First-principles data

## aqueous conversion of [SrF(H2O)7]⁺ (distorted square antiprismatic, singlet) to [SrF(H2O)6]⁺ (pentagonal bipyramidal, singlet), H₂O(l) used to balance the equation
ωB97M-V/SMD//B3LYP-D4 with no outer waters results
remark: not checked against measurements
standard Gibbs free energy change at 25 °C: 10.4 kJ mol⁻¹

## aqueous conversion of [Al(C2O4)(OH)(H2O)3] (octahedral, singlet, ligand bound by 2 carboxyl O) to [Al(C2O4)(OH)(H2O)2] (trigonal bipyramidal, singlet, ligand bound by 2 carboxyl O), balanced by liquid water; ligand, in any protonation state: oxalate
LC-ωPBE-D3(BJ)/SMD//B3LYP-D4 with no outer waters results
remark: not checked against measurements
standard Gibbs free energy change at 25 °C: 8.1 kJ mol⁻¹

## aqueous conversion of [MoO2(C3H2O4)(OH)(H2O)]⁻ (distorted octahedral, singlet, ligand bound by 2 carboxyl O) to [MoO3(C3H3O4)]⁻ (tetrahedral, singlet, ligand bound by 1 carboxyl O, protonated at carboxyl O), balanced by liquid water; ligand, in any protonation state: malonate
r2SCAN-D4/SMD//B3LYP-D4 with no outer waters results
remark: not checked against measurements
standard Gibbs free energy change at 25 °C: 7.7 kJ mol⁻¹

## aqueous conversion of [Hf(H2NSO3)(OH)3(H2O)2] (distorted octahedral, singlet, ligand bound by 1 sulfuryl O) to [Hf(H2NSO3)(OH)3(H2O)3] (pentagonal bipyramidal, singlet, ligand bound by 1 sulfuryl O), balanced by liquid water; ligand, in any protonation state: sulfamate
LC-ωPBE-D3(BJ)/SMD//B3LYP-D4 with no outer waters results
remark: not checked against measurements
standard Gibbs free energy change at 25 °C: 35.2 kJ mol⁻¹

## the aqueous conversion of [Mn(NH3)3(H2O)3]²⁺ (octahedral, sextet) to [Mn(NH3)3(H2O)2]²⁺ (trigonal bipyramidal, sextet), balanced by liquid water
r2SCAN-D4/SMD//B3LYP-D4 with no outer waters results
remark: not checked against measurements
standard Gibbs free energy change at 25 °C: 10.6 kJ mol⁻¹

## aqueous conversion of [Ce(OH)3(H2O)4]⁺ (pentagonal bipyramidal, singlet) to [Ce(OH)3(H2O)3]⁺ (octahedral, singlet), H₂O(l) used to balance the equation
LC-ωPBE-D3(BJ)/SMD//B3LYP-D4 with no outer waters results
remark: not checked against measurements
standard Gibbs free energy change at 25 °C: -6.0 kJ mol⁻¹

## conversion of singlet distorted octahedral [ZrCl(OH)₃(H₂O)₂] to singlet trigonal bipyramidal [ZrCl(OH)₃(H₂O)] in aqueous solution, H₂O(l) used to balance the equation
PBE0-D3(BJ)/SMD//B3LYP-D4 with no outer waters results
remark: not checked against measurements
standard Gibbs free energy change at 25 °C: 20.9 kJ mol⁻¹

## aqueous conversion of [VOF2(OH)(H2O)2] (distorted octahedral, singlet) to [VOF2(OH)] (tetrahedral, singlet), H₂O(l) used to balance the equation
PBE0-D3(BJ)/SMD//B3LYP-D4 with no outer waters results
remark: not checked against measurements
standard Gibbs free energy change at 25 °C: -10.9 kJ mol⁻¹

## the aqueous conversion of [Zn(OH)2(H2O)3] (distorted trigonal bipyramidal, singlet) to [Zn(OH)2(H2O)2] (tetrahedral, singlet), balanced by liquid water
r2SCAN-D4/SMD//B3LYP-D4 with no outer waters results
remark: not checked against measurements
standard Gibbs free energy change at 25 °C: -8.4 kJ mol⁻¹

## the aqueous conversion of [Ni(C6H6O7)(H2O)3] (octahedral, triplet, ligand bound by 1 alcohol OH and 2 carboxyl O, protonated at carboxyl O and coordinated alcohol O) to [Ni(C6H6O7)(H2O)5] (octahedral, triplet, ligand bound by 1 carboxyl O, protonated at alcohol O and carboxyl O), balanced by liquid water; ligand, in any protonation state: citrate
LC-ωPBE-D3(BJ)/SMD//B3LYP-D4 with no outer waters results
remark: not checked against measurements
standard Gibbs free energy change at 25 °C: 33.1 kJ mol⁻¹

## aqueous conversion of [WO2(H2PO4)(OH)(H2O)2] (distorted octahedral, singlet, ligand bound by 1 phosphoryl O, protonated at phosphoryl O ×2) to [WO(H2PO4)(OH)3(H2O)] (octahedral, singlet, ligand bound by 1 phosphoryl O, protonated at phosphoryl O ×2), balanced by liquid water; ligand, in any protonation state: phosphate
LC-ωPBE-D3(BJ)/SMD//B3LYP-D4 with no outer waters results
remark: not checked against measurements
standard Gibbs free energy change at 25 °C: 6.5 kJ mol⁻¹

## aqueous conversion of [Cu(C3H4N2)2(H2O)4]²⁺ (octahedral, doublet, ligand bound by 2 ring N, protonated at ring N ×2) to [Cu(C3H4N2)2(H2O)3]²⁺ (square pyramidal, doublet, ligand bound by 2 ring N, protonated at ring N ×2), balanced by liquid water; ligand, in any protonation state: pyrazole
PBE0-D3(BJ)/SMD//B3LYP-D4 with no outer waters results
remark: not checked against measurements
standard Gibbs free energy change at 25 °C: -0.9 kJ mol⁻¹

## the aqueous conversion of [Ag(C3H2O4)(H2O)2]⁻ (roughly seesaw, singlet, ligand bound by 2 carboxyl O) to [Ag(C3H2O4)(H2O)2]⁻ (T-shaped, singlet, ligand bound by 1 carboxyl O), ligand, in any protonation state: malonate
LC-ωPBE-D3(BJ)/SMD//B3LYP-D4 with no outer waters results
remark: not checked against measurements
standard Gibbs free energy change at 25 °C: 1.6 kJ mol⁻¹

## aqueous conversion of [Zr(CH3O3S)(OH)3(H2O)2] (distorted octahedral, singlet, ligand bound by 1 sulfuryl O) to [Zr(CH3O3S)(OH)3(H2O)] (trigonal bipyramidal, singlet, ligand bound by 1 sulfuryl O), balanced by liquid water; ligand, in any protonation state: methanesulfonate
PBE0-D3(BJ)/SMD//B3LYP-D4 with no outer waters results
remark: not checked against measurements
standard Gibbs free energy change at 25 °C: 16.3 kJ mol⁻¹

## the aqueous conversion of [Mg(NH2OH)(OH)(H2O)4]⁺ (octahedral, singlet, ligand bound by 1 amine N, protonated at O on N) to [Mg(NH2OH)(OH)(H2O)3]⁺ (trigonal bipyramidal, singlet, ligand bound by 1 O on N, protonated at amine N), balanced by liquid water; ligand, in any protonation state: hydroxylamine
LC-ωPBE-D3(BJ)/SMD//B3LYP-D4 with no outer waters results
remark: not checked against measurements
standard Gibbs free energy change at 25 °C: 17.5 kJ mol⁻¹

## the aqueous conversion of [Cu(C2H7NO)(OH)(H2O)2]⁺ (square pyramidal, doublet, ligand bound by 1 alcohol OH and 1 amine N, protonated at coordinated alcohol O) to [Cu(C2H6NO)(H2O)2]⁺ (square planar, doublet, ligand bound by 1 alcohol O and 1 amine N), balanced by liquid water; ligand, in any protonation state: ethanolamine
PBE0-D3(BJ)/SMD//B3LYP-D4 with no outer waters results
remark: not checked against measurements
standard Gibbs free energy change at 25 °C: -3.2 kJ mol⁻¹

## aqueous conversion of [Sn(C2H6O7P2)(OH)2(H2O)2] (octahedral, singlet, ligand bound by 2 phosphoryl O, protonated at alcohol O and phosphoryl O ×2) to [Sn(C2H7O7P2)(OH)3(H2O)2] (octahedral, singlet, ligand bound by 1 phosphoryl O, protonated at alcohol O and phosphoryl O ×3), balanced by liquid water; ligand, in any protonation state: 1-hydroxyethane-1,1-diphosphonate
ωB97M-V/SMD//B3LYP-D4 with no outer waters results
remark: not checked against measurements
standard Gibbs free energy change at 25 °C: 29.3 kJ mol⁻¹

## aqueous conversion of [Al(C6H4O2)2(H2O)2]⁻ (octahedral, singlet, ligand bound by 4 phenolic O) to [Al(C6H4O2)2(H2O)]⁻ (trigonal bipyramidal, singlet, ligand bound by 4 phenolic O), balanced by liquid water; ligand, in any protonation state: catecholate
LC-ωPBE-D3(BJ)/SMD//B3LYP-D4 with no outer waters results
remark: not checked against measurements
standard Gibbs free energy change at 25 °C: -4.5 kJ mol⁻¹

## aqueous conversion of [Fe(NH2OH)2(H2O)4]²⁺ (octahedral, quintet, ligand bound by 2 O on N, protonated at amine N ×2) to [Fe(NH2OH)2(H2O)3]²⁺ (trigonal bipyramidal, quintet, ligand bound by 2 O on N, protonated at amine N ×2), balanced by liquid water; ligand, in any protonation state: hydroxylamine
ωB97M-V/SMD//B3LYP-D4 with no outer waters results
remark: not checked against measurements
standard Gibbs free energy change at 25 °C: 7.1 kJ mol⁻¹

## aqueous conversion of [Ca(C5H7O2)(H2O)5]⁺ (pentagonal bipyramidal, singlet, ligand bound by 2 carbonyl O) to [Ca(C5H7O2)(H2O)4]⁺ (octahedral, singlet, ligand bound by 2 carbonyl O), balanced by liquid water; ligand, in any protonation state: acetylacetonate
r2SCAN-D4/SMD//B3LYP-D4 with no outer waters results
remark: not checked against measurements
standard Gibbs free energy change at 25 °C: 10.1 kJ mol⁻¹

## aqueous conversion of [TeCl4(H2O)2] (octahedral, singlet) to [TeCl4(H2O)] (square pyramidal, singlet), H₂O(l) used to balance the equation
PBE0-D3(BJ)/SMD//B3LYP-D4 with no outer waters results
remark: not checked against measurements
standard Gibbs free energy change at 25 °C: -2.3 kJ mol⁻¹

## aqueous conversion of [Co(C6H4O2)(OH)(H2O)]⁻ (distorted tetrahedral, quartet, ligand bound by 2 phenolic O) to [Co(C6H4O2)(OH)(H2O)2]⁻ (trigonal bipyramidal, quartet, ligand bound by 2 phenolic O), balanced by liquid water; ligand, in any protonation state: catecholate
ωB97M-V/SMD//B3LYP-D4 with no outer waters results
remark: not checked against measurements
standard Gibbs free energy change at 25 °C: 22.2 kJ mol⁻¹

## aqueous conversion of [CrO2(O2)(H2O)] (roughly trigonal bipyramidal, singlet, ligand bound by 2 O) to [CrO2(O2)(H2O)2] (trigonal prismatic, singlet, ligand bound by 2 O), balanced by liquid water; ligand, in any protonation state: peroxide
ωB97M-V/SMD//B3LYP-D4 with no outer waters results
remark: not checked against measurements
standard Gibbs free energy change at 25 °C: 35.5 kJ mol⁻¹

## aqueous conversion of [Co(C6H4O2)(OH)(H2O)]⁻ (distorted tetrahedral, quartet, ligand bound by 2 phenolic O) to [Co(C6H5O2)(OH)2(H2O)]⁻ (tetrahedral, quartet, ligand bound by 1 phenolic O, protonated at phenolic O), balanced by liquid water; ligand, in any protonation state: catecholate
r2SCAN-D4/SMD//B3LYP-D4 with no outer waters results
remark: not checked against measurements
standard Gibbs free energy change at 25 °C: 27.7 kJ mol⁻¹